Calculated properties

Crystal	Space group	System	Functional	Remark	Result
Mg₃Nb₆O₁₁	P3̄m1, no. 164	-	evGW@r2SCAN	-	computed band-gap energy 1.41 eV
Cr₂Rh₃	I4/mmm, no. 139	+6.75% shear strain between [110] and [001]	DFT (LDA)	-	computed band-gap energy 0.00 eV
CuIn₅	Cmmm, no. 65	-	DFT-PBEsol	doubtful: the k-mesh, or the interpolation on it, may be too coarse	density of states within about 0.2 eV of the Fermi energy 0.466 states/eV per atom
TaSi₄C₅	P3m1, no. 156	-	DFT-HSE06	-	computed band-gap energy 0.00 eV
Zr₄PdPtNi₂Si₄	Pm, no. 6	-	DFT-r2SCAN	-	volume per atom 17.5 A^3/atom
La₂Hf₂O₇	C2/m, no. 12	-	DFT-r2SCAN	-	E_form -3.78 eV per atom
MnGa₂Al₆	P6̄2m, no. 189	-	DFT-r2SCAN	doubtful	density of states within about 0.2 eV of the Fermi energy 0.298 states/eV per atom
CoGaO₃	P6₃/mmc, no. 194	-	DFT-PBEsol	-	E_form -1.39 eV per atom
C7Cl5N	Pc	-	rVV10	-	incompressibility 13 GPa
Ir₃NiCu₂	P4mm, no. 99	-	PET-OMat-S (machine-learned potential)	-	volume per atom 13.1 A^3/atom
Au₇Ni₂	P3̄1m, no. 162	-	DFT-PBEsol	-	E_form 0.08 eV per atom
B₈P₆SbAs	Amm2, no. 38	-1.2% uniaxial strain along [001]	DFT-HSE06	-	volume per atom 12.4 A^3/atom